DFT results

We ran MACE-MPA-0 (machine-learned potential) on Sc3Ru2Ni (P4/mmm) and found that its Voigt–Reuss–Hill shear modulus is 58.01 GPa, its VRH Young's modulus is 151.4 GPa, its C11 is 252.9 GPa, its C12 is 70.33 GPa, its C13 is 74.92 GPa and its C33 is 221.2 GPa.
When K4Li2AlGaP4 (I222) is calculated with PET-OMAD-S (machine-learned potential), the Voigt–Reuss–Hill shear modulus is 20.42 GPa, the VRH Young's modulus is 49.62 GPa, the maximum zone-centre vibrational frequency of the computational cell is 385.9 cm⁻¹, the excess enthalpy over a mechanical mixture of Ibam K2LiAlP2 and Ibam K2LiGaP2 is 0.408 meV atom⁻¹, the VRH Poisson's ratio is 0.215 and the speed of sound (longitudinal, polycrystalline) is 4.843 km/s.
We ran MACE-MPA-0 (machine-learned potential) on TiW2Mn (F-43m) and found that its Voigt–Reuss–Hill shear modulus is 101.2 GPa, its VRH Young's modulus is 268.3 GPa, its C11 is 419.8 GPa, its C12 is 173.0 GPa, its C44 is 88.69 GPa and its VRH Poisson's ratio is 0.325.
When BaSrLa2Ni2O8 (Amm2) is calculated with PET-OMAD-S (machine-learned potential), the Voigt–Reuss–Hill shear modulus is 51.40 GPa, the VRH Young's modulus is 136.5 GPa, the maximum zone-centre vibrational frequency of the computational cell is 561.2 cm⁻¹, the VRH Poisson's ratio is 0.328, the speed of sound (longitudinal, polycrystalline) is 5.465 km/s and the transverse wave speed cT in a polycrystalline solid is 2.764 km/s.
When ScRuPtSn (I-4m2) is calculated with PET-OMat-S (machine-learned potential), the Voigt–Reuss–Hill shear modulus is 73.24 GPa, the VRH Young's modulus is 190.5 GPa, the C11 is 235.2 GPa, the C12 is 118.5 GPa, the C13 is 125.3 GPa and the C33 is 223.8 GPa.
When Lu3Sc3Al2N (Fmm2) is calculated with PET-OMAD-S (machine-learned potential), the Voigt–Reuss–Hill shear modulus is 44.14 GPa, the VRH Young's modulus is 110.5 GPa, the maximum zone-centre vibrational frequency of the computational cell is 459.6 cm⁻¹, the excess enthalpy over a mechanical mixture of Fm-3m Sc6Al2N and Fm-3m Lu6Al2N is 27.76 meV atom⁻¹, the VRH Poisson's ratio is 0.252 and the speed of sound (longitudinal, polycrystalline) is 4.485 km/s.
When RbAgO2 (Cmcm) is calculated with DFT-r2SCAN, the Voigt–Reuss–Hill shear modulus is 13.97 GPa, the VRH Young's modulus is 36.55 GPa, the VRH Poisson's ratio is 0.309, the speed of sound (longitudinal, polycrystalline) is 3.377 km/s, the transverse wave speed cT in a polycrystalline solid is 1.777 km/s and the Debye temperature from elastic constants is 213.9 K.
When BaIr2PdGa4 (R-3m) is calculated with SevenNet-l3i5 (machine-learned potential), the Voigt–Reuss–Hill shear modulus is 27.32 GPa, the VRH Young's modulus is 73.94 GPa, the C11 is 147.7 GPa, the C12 is 83.34 GPa, the C13 is 52.52 GPa and the C33 is 106.6 GPa.
When InCu7O4 (C2/m) is calculated with DFT-PBEsol, the Voigt–Reuss–Hill shear modulus is 6.79 GPa, the VRH Young's modulus is 19.86 GPa and the VRH Poisson's ratio is 0.463.
We ran PET-OMat-S+D3(BJ) (machine-learned potential) on Cs2HfCl5I (I4mm) and found that its Voigt–Reuss–Hill shear modulus is 5.92 GPa, its VRH Young's modulus is 15.18 GPa, its C11 is 20.55 GPa, its C12 is 6.21 GPa, its C13 is 9.18 GPa and its C33 is 15.04 GPa.
We ran SevenNet-0 (machine-learned potential) on K2HOCl (P21/m) and found that its Voigt–Reuss–Hill shear modulus is 5.70 GPa, its VRH Young's modulus is 15.23 GPa, its VRH Poisson's ratio is 0.335, its speed of sound (longitudinal, polycrystalline) is 3.444 km/s, its transverse wave speed cT in a polycrystalline solid is 1.716 km/s and its Debye temperature from elastic constants is 203.4 K.
When Y2Se3 (R-3c) is calculated with PET-OMat-S (machine-learned potential), the Voigt–Reuss–Hill shear modulus is 21.41 GPa, the VRH Young's modulus is 57.20 GPa, the C11 is 85.31 GPa, the C12 is 49.01 GPa, the C13 is 43.41 GPa and the C33 is 81.48 GPa.
When TaAl6 (I4/mmm) is calculated with EAM (force field) (remark: doubtful: it relaxed to a cell whose proportions differ from the given one's by over 8%), the Voigt–Reuss–Hill shear modulus is 13.03 GPa, the VRH Young's modulus is 36.42 GPa, the C11 is 155.3 GPa, the C12 is 43.88 GPa, the C13 is 54.30 GPa and the C33 is 46.15 GPa.
We ran DFT-r2SCAN on AgLaO2 (R-3m) and found that its Voigt–Reuss–Hill shear modulus is 23.17 GPa, its VRH Young's modulus is 64.49 GPa, its C11 is 150.7 GPa, its C12 is 63.76 GPa, its C13 is 69.74 GPa and its C33 is 191.5 GPa.
We ran SevenNet-0 (machine-learned potential) on CsLaTe2 (R-3m) and found that its Voigt–Reuss–Hill shear modulus is 8.72 GPa, its VRH Young's modulus is 22.84 GPa, its C11 is 37.01 GPa, its C12 is 15.61 GPa, its C13 is 13.03 GPa and its C33 is 25.52 GPa.
We ran SevenNet-l3i5 (machine-learned potential) on WNi3Pt3Cu5 (Cm) and found that its Voigt–Reuss–Hill shear modulus is 54.24 GPa, its VRH Young's modulus is 148.8 GPa, its maximum zone-centre vibrational frequency of the computational cell is 230.7 cm⁻¹, its excess enthalpy over a mechanical mixture of Cmmm WPt6Cu5 and Cmmm WNi6Cu5 is -15.51 meV atom⁻¹, its VRH Poisson's ratio is 0.372 and its speed of sound (longitudinal, polycrystalline) is 4.444 km/s.
When Ca3Pd2As4 (C2/m) is calculated with MACE-MPA-0 (machine-learned potential), the Voigt–Reuss–Hill shear modulus is 24.53 GPa, the VRH Young's modulus is 64.55 GPa, the VRH Poisson's ratio is 0.316, the speed of sound (longitudinal, polycrystalline) is 4.150 km/s, the transverse wave speed cT in a polycrystalline solid is 2.154 km/s and the Debye temperature from elastic constants is 255.8 K.
When Ti3Co2Cu (P4/mmm) is calculated with EAM (force field), the Voigt–Reuss–Hill shear modulus is 31.38 GPa, the VRH Young's modulus is 86.79 GPa, the C11 is 131.7 GPa, the C12 is 117.7 GPa, the C13 is 121.3 GPa and the C33 is 126.0 GPa.
When Y3Pt2Cd4 (C2/m) is calculated with PET-OMAD-S (machine-learned potential), the Voigt–Reuss–Hill shear modulus is 28.36 GPa, the VRH Young's modulus is 75.54 GPa, the maximum zone-centre vibrational frequency of the computational cell is 199.8 cm⁻¹, the VRH Poisson's ratio is 0.332, the speed of sound (longitudinal, polycrystalline) is 3.492 km/s and the transverse wave speed cT in a polycrystalline solid is 1.753 km/s.
When AlIn7P2Sb6 (Pm) is calculated with PET-OMat-S (machine-learned potential), the Voigt–Reuss–Hill shear modulus is 19.49 GPa, the VRH Young's modulus is 50.48 GPa, the maximum zone-centre vibrational frequency of the computational cell is 298.3 cm⁻¹, the excess enthalpy over a mechanical mixture of R3m Al4PSb3 and R3m In4PSb3 is 15.89 meV atom⁻¹, the VRH Poisson's ratio is 0.295 and the HV (empirical estimate) is 2.943 GPa.
We ran PET-OMat-S (machine-learned potential) on TiPtPdAu (I-4m2) and found that its Voigt–Reuss–Hill shear modulus is 73.56 GPa, its VRH Young's modulus is 195.8 GPa, its C11 is 246.8 GPa, its C12 is 165.8 GPa, its C13 is 161.2 GPa and its C33 is 266.5 GPa.
When ZrTa5NiGe2 (Amm2) is calculated with PET-OMat-S (machine-learned potential), the Voigt–Reuss–Hill shear modulus is 78.54 GPa, the VRH Young's modulus is 205.8 GPa, the maximum zone-centre vibrational frequency of the computational cell is 269.8 cm⁻¹, the excess enthalpy over a mechanical mixture of P-62m Zr6NiGe2 and P-62m Ta6NiGe2 is 39.82 meV atom⁻¹, the VRH Poisson's ratio is 0.310 and the speed of sound (longitudinal, polycrystalline) is 4.705 km/s.
We ran PET-OMat-S (machine-learned potential) on MnFe2Ni3 (P4/mmm) and found that its Voigt–Reuss–Hill shear modulus is 76.52 GPa, its VRH Young's modulus is 196.9 GPa, its C11 is 269.5 GPa, its C12 is 22.30 GPa, its C13 is 149.8 GPa and its C33 is 277.6 GPa.
We ran MACE-MPA-0+D3(BJ) (machine-learned potential) on Ba3HfTi2O9 (Amm2) and found that its Voigt–Reuss–Hill shear modulus is 84.95 GPa, its VRH Young's modulus is 209.4 GPa and its VRH Poisson's ratio is 0.232.